tetragonal CaIr2PbSi in #107 / vdW-DF-cx / atomic volume 19.6 Å3/atom
cubic InNbNi2 in #225 / DFT (PBEsol) / near-Fermi-level density of states (DOS, window half-width ≈ 0.2 eV) 0.645 states/eV per atom / ⟨vF⟩ 3.194 10⁵ m/s / Voigt–Reuss–Hill shear modulus 54.52 GPa / Hill-averaged Young's modulus 149.1 GPa / c11 222.3 GPa / c12 168.8 GPa
monoclinic LuO8Y3 in #8 / MACE-MPA-0 (machine-learned potential) / enthalpy of formation -3.14 eV per atom
rhombohedral Al2As4Ga3P in #160, -2.4% uniaxial strain along [11-20] / PBEsol0 / wavenumber of the lowest-lying optical phonon at the Brillouin zone centre (negative if imaginary) 48.13 cm-1
tetragonal ordered LiCl0.5Br0.5 in #122 / r²SCANh / calculated energy gap 6.64 eV
trigonal AlGa2Pt9 in #164 / DFT (PBEsol) / aggregate compressional wave velocity VP 4.591 km/s / speed of sound (shear waves, polycrystal) 2.336 km/s / Debye temperature from elastic constants 318.4 K
tetragonal AgCuMgSe4Si in #82 / DFT (PBEsol) / atomic volume 23.0 Å3/atom
CSnZr2 MAX phase / DFT (r2SCAN) / wavenumber of the lowest-lying optical phonon at the Brillouin zone centre (negative if imaginary) 68.05 cm-1
tetragonal Al2CS in #115 / DFT (PBEsol) / c13 82.44 GPa / c33 188.6 GPa / c44 82.59 GPa / VRH Poisson's ratio 0.262 / aggregate compressional wave velocity VP 8.781 km/s / speed of sound (shear waves, polycrystal) 4.984 km/s
LiCdP in R-3m / DFT (PBEsol) / Voigt–Reuss–Hill shear modulus 34.11 GPa / Hill-averaged Young's modulus 84.45 GPa / c11 113.3 GPa / c12 32.69 GPa / c13 26.79 GPa
tetragonal BaMg2Sb2 in #139 / TASK / calculated energy gap 1.32 eV
cubic O5SiSr3 in #215 / hybrid DFT (HSE06) / calculated energy gap 4.52 eV
rhombohedral CMgTa2 in #166 / DFT (r2SCAN) / phonon contribution to the basal-plane electrical resistivity at 300 K 34.65 uOhm cm / phonon resistivity ρph parallel to c at T = 300 K 29.10 uOhm cm / total EPC strength λ 0.288 / mean free path le of conduction electrons at 300 K 11.31 nm
PdIn6 in P4/mmm / DFT (LDA) / near-Fermi-level density of states (DOS, window half-width ≈ 0.2 eV) 0.468 states/eV per atom
triclinic Al3V2 in #2 / WC / near-Fermi-level density of states (DOS, window half-width ≈ 0.4 eV) 0.488 states/eV per atom
CsK4H5 in C2/m, -1.5% biaxial strain in the (001) plane / sX-LDA / calculated energy gap 3.18 eV
hexagonal IrRbTe2 in #194, on the lattice of CsIrTe2 / DFT (r2SCAN) / wavenumber of the lowest-lying optical phonon at the Brillouin zone centre (negative if imaginary) 20.47 cm-1 / direction-averaged optical dielectric constant 10.71 / orientationally averaged refractive index in the long-wavelength limit 3.272
orthorhombic BeCd2SeTe3Zn in #38 / DFT (PBEsol) / me* 0.10 m_0
In3AlP2As2 in Amm2, +1.5% uniaxial strain along [001] / DFT (PBEsol) / strain energy 1.028 meV per atom / uniaxial stress (tension positive) 0.882 GPa
orthorhombic ordered Ga0.2Al0.8N in #71, -3% uniaxial strain along [010] / DFT (PBEsol) (remark: without LO-TO splitting) / highest Γ-point phonon frequency 757 cm-1
cubic Nb6NiRh in #200 / MACE-MPA-0 (machine-learned potential) / aggregate compressional wave velocity VP 5.836 km/s / speed of sound (shear waves, polycrystal) 2.991 km/s / Debye temperature from elastic constants 389.3 K
monoclinic BaCaO5Sr3 in #8 / DFT (PBEsol) / Voigt–Reuss–Hill shear modulus 54.13 GPa / Hill-averaged Young's modulus 135.4 GPa / highest Gamma-point phonon wavenumber of the calculated cell 425.5 cm-1 / mixing energy relative to BaSr4O5 and BaCa4O5 in the C2/m structure 10.69 meV per atom / VRH Poisson's ratio 0.251 / aggregate compressional wave velocity VP 5.644 km/s
rhombohedral CaLaSeTe in #160 / DFT (r2SCAN) / atomic volume 30.1 Å3/atom
orthorhombic ordered Si0.5Ge0.5 in #69, -1.5% biaxial strain in the (001) plane / GFN1-xTB (tight binding) / strain energy 4.043 meV per atom / ⟨σ∥⟩ (tension positive) -1.788 GPa
4H-SZn, -2% uniaxial strain along [11-20] / DFT (r2SCAN) / mean lateral strain ε_lat 0.573 %
trigonal MgS2SeZn2 in #156 / DFT (PBEsol) / bulk modulus B 67 GPa
trigonal ordered In0.5Al0.5P in #156, -2.25% uniaxial strain along [0001] / QSGW / calculated energy gap 2.52 eV [expt.: In0.5Al0.5P (alloy, F-43m): smallest direct gap = 2.61 eV (film, 6e+17 carriers per cm³, p-type cladding layer in laser structure, photoreflectance)]
trigonal HfN6Ti4V in #156 / TPSS (remark: doubtful: it includes the strain energy of another functional's geometry) / enthalpy of formation -1.66 eV per atom
Ba2NaAuO4 in P4/mmm / hybrid DFT (HSE06) / speed of sound (shear waves, polycrystal) 2.560 km/s / Debye temperature from elastic constants 331.7 K
trigonal AlBNP in #156, +1.5% biaxial strain in the (0001) plane / HSE12s / calculated minimum vertical band gap 2.161 eV
trigonal AlBiCl6 in #149 / HSE06+D3 (remark: without LO-TO splitting) / highest Γ-point phonon frequency 353 cm-1
hexagonal CsSbZn in #194 / mBJ / orientationally averaged effective hole mass (harmonic average) 0.177 m_0